Calculated properties

1. W2CuAl5 in P4/mmm, Ge substituting for Al (next to 6 Al, 2 Cu and 4 W), 1 in 20: GGA-PBEsol substitution energy E<sub>sub</sub> 0.53 eV